Simulation summary

## beta-Si3N4 (space group P63/m), P on Si's site next to interstitial O, charge 0, spin 1/2, about Cs symmetry, nucleus: Si with 4 N at 1.72 to 1.73 Å, 1.72 Å from the atom with the most spin, mean of 2 alike
HSE06 results
remark: the isotropic part lacks core polarization
²⁹Si principal hyperfine coupling constant (smallest in magnitude): 31.0 MHz
²⁹Si hyperfine parameter A_2 (principal values ordered by magnitude): 32.1 MHz
silicon-29 hyperfine interaction along the principal axis of strongest coupling: 33.6 MHz

## amorphous Ta₂O₅ film surface with an areal OH density of 4.7/nm², reaction O-H* + Ru(dmbd)(CO)3 → O-Ru(CO)3(dmbd·H)* (Ru(dmbd)(CO)3 = tricarbonyl(2,3-dimethylbutadiene)ruthenium), supercell area 1.27 nm², p_gas = 10 Pa
transition-state theory on HSE06-D3(BJ)//r2SCAN+rVV10 results
remark: r2SCAN+rVV10 missed its lab check on sticking probabilities; a lower path may exist; one patch of a glass that a learned potential made; the product can fall back, so it assumes a further step that takes 1 s; the slab has a lower form
log10 of the net rate per site in s⁻¹ at 150 °C, ignoring competing reactions: -2.6
log10 of the net rate per site in s⁻¹ at 250 °C, ignoring competing reactions: -4.4
log10 of the net rate per site in s⁻¹ at 350 °C, ignoring competing reactions: -6.2
log10 of the net rate per site in s⁻¹ at 450 °C, ignoring competing reactions: -7.4

## InGaZnO₄ in the amorphous phase, O atom (bonded to 1 In, 1 Ga and 1 Zn; 3.02 Å from the defect) at an O vacancy holding one H (charge +1; as H on metal; the missing O was bonded to 2 In and 2 Zn; nearest metals In at 2.0 Å, Zn at 2.2 Å, Zn at 2.2 Å, In at 2.6 Å and Zn at 3.2 Å)
r²SCAN results
remark: not checked against measurements; a learned potential made the glass; without the cell's charged background, about 0.2 eV higher per unit of positive charge; with the core hole its sign may differ
O 1s XPS binding energy shift (initial-state approximation) referenced to the mean of all O sites in the defect-free film: 0.39 eV
initial-state chemical shift of the O 1s XPS binding energy from the same atom's defect-free value: 0.11 eV

## the reaction Cu(dmap)* → Cu(CH3N(CH3)CH2CH(CH2)O)* + H* on Al-terminated θ-CuAl2(001), dmap: 1-dimethylamino-2-propoxide
optB88-vdW//rev-vdW-DF2 results
remark: this method puts whole depositions too far uphill
ΔE of reaction with adsorbates at infinite separation: 0.09 eV

## interstitially incorporated N₂ molecule in amorphous gallium-zinc oxide (Ga:Zn molar ratio of 1:2), site next to a void, relaxing at q = 0 to an N₂ molecule with no N–metal bonds, Fermi level at the CBM, referenced to gas-phase N₂
r²SCAN results
remark: a learned potential made the glass; not checked against measurements; without dispersion; one site in one model; includes a lasting rearrangement of the glass
formation energy in charge state 0: 0.13 eV

## amorphous TiO2, reaction Ti-O + HF → Ti-F + H-O of one molecule with one Ti-O bond, at one 1.78 Å bond picked for a low transition state, with the attacked Ti bonded to 5 O, and the leaving O to 2 Ti at an angle of 131° to the bond
transition-state theory on r2SCAN+rVV10 results
remark: not checked against measurements; a learned potential made the glass; other bonds change too; may be several orders of magnitude too high; the search is unsure in glasses with a metal; includes the molecule's move from another atom, where it may react more easily; the attacked bond doesn't fully break; no tunnelling or back reaction
intrinsic rate constant at 25 °C with the molecule in place at the bond (log10 of the value in s⁻¹): 11.6

## SiF3N(CH3)2 adsorbed on Si-terminated NbSi2(10-12)
rev-vdW-DF2 results
change in zero-point vibrational energy (ZPVE) upon adsorption: 0.02 eV
net Bader charge of the adsorbate: 0.00 e
work function shift on adsorption at 1 adsorbate per 1.53 nm²: -0.49 eV
ω_max of the adsorbate (harmonic): 3022 cm^-1

## tetragonal (P42/nmc) ZrO2 with Gd on 12.5% of the cation sites and Nb on 12.5% of the cation sites, stress-free, one quasi-random Zr24Gd4Nb4O64 cell
r2SCAN+rVV10 results
ECN(O): 3.0
average bond length l_av of O: 2.131 Å

## antipolar orthorhombic (Pbca) HfO2 with Mg on 3.12% of the cation sites and compensating vacancies on 1.56% of the O sites, clamped to the polar phase's (111) plane at -3% biaxial strain, in its own lowest orientation, one quasi-random Hf31MgO63 cell
r2SCAN+rVV10 results
remark: not checked against measurements
energy relative to the polar orthorhombic Pca2_1 film: -27.0 meV per formula unit

## reactant-complex minimum on the gas-phase potential energy surface for Al(CH₃)₃ + SiF(OSiH₃)₃ → Al(CH₃)₂F + Si(CH₃)(OSiH₃)₃, singlet; second reactant: a molecular model of a fluoride; surface modeled: silica
ωB97X-D3(BJ) results
S_rel (298 K, 1 bar, separated reactants as zero): -190.7 J/(mol K)
additional inter-reactant Al–O bond distance: 2.06 Å
Mayer bond order for the additional inter-reactant Al-O bond: 0.33
Hirshfeld partial charge summed over the first reactant's atoms: -0.22 e

## AuCd-type MoIr, (110) single crystal, transport along [001], fully diffuse surface scattering (p = 0)
r2SCAN + a Boltzmann size-effect model results
remark: not checked against measurements; its bulk resistivity comes from a calculation that missed its lab check; the phonons aren't converged
film resistivity ρ at t = 5 nm, T = 295 K: 19.6 micro-ohm cm
film resistivity ρ at t = 10 nm, T = 295 K: 15.4 micro-ohm cm
film resistivity ρ at t = 20 nm, T = 295 K: 13.3 micro-ohm cm

## gas-phase dissociative electron attachment e⁻ + RuMeF3 → RuF3⁻ + CH3
ωB97M-V//ωB97X-D3(BJ) results
remark: not checked against measurements; a ground state's spin is unsure
thermochemical onset at 0 K: -0.97 eV